Computed values

crystal, symmetry, case, functional, result
InS, Fm-3m, -, rev-vdW-DF2, DOS near E_F (about ±0.2 eV) 0.504 states/eV per atom; ⟨v_F⟩ 7.612 10⁵ m/s; energy relative to the R-3m phase 62.02 meV atom⁻¹
WMoSn, I4/mmm, under 4.5 GPa, LDA (VWN), DOS near E_F (about ±0.2 eV) 0.344 states/eV per atom
Mo2PtNi, Pmmm, -, PBEsol, DOS near E_F (about ±0.2 eV) 0.805 states/eV per atom; ⟨v_F⟩ 3.664 10⁵ m/s; Hill shear modulus 116.5 GPa; E_Hill 307.1 GPa; VRH Poisson's ratio 0.318; polycrystalline longitudinal sound velocity 5.728 km s⁻¹
AuSn, P21/m, -, PBEsol, DOS near E_F (about ±0.2 eV) 0.410 states/eV per atom; ⟨v_F⟩ 9.704 10⁵ m/s; direction-averaged Drude plasma frequency 8.210 eV; (ρλ)_avg over directions 8.818 10⁻¹⁶ Ω m²